DFT results

[LC-ωPBE-D3(BJ)/SMD//B3LYP-D4] Ge–Si bond oxidation in GeH2(SiH3)-SiH3 (SiGe cluster model) by aqueous H2O2, multistep oxidation in 1 M etchant with 6 extra explicit solvent waters (remark: this method missed its lab check; a lower path may exist; ωB97M-V's barriers for Ge and SiGe are far above those from measured etch rates): overall free-energy barrier ΔG‡ (25 °C, largest climb from the reactants or any earlier minimum) = 149.9 kJ mol⁻¹, log10 of the pseudo-first-order Eyring rate constant per bond in s⁻¹ at 25 °C and 1 mol/L etchant = -13.5
[ωB97M-V/C-PCM//B3LYP-D4] hydrolytic cleavage of the germanium–silicon bond of the SiGe model compound Ge(SiH3)2(OH)-SiH3 facilitated by aqueous NH3, 3 added explicit waters, c(etchant) = 1 mol/L, along the associative path (remark: this method missed its lab check; ωB97M-V's barriers for Ge and SiGe are far above those from measured etch rates): overall free-energy barrier ΔG‡ (25 °C, largest climb from the reactants or any earlier minimum) = 130.1 kJ mol⁻¹, log10 of the pseudo-first-order Eyring rate constant per bond in s⁻¹ at 25 °C and 1 mol/L etchant = -10.0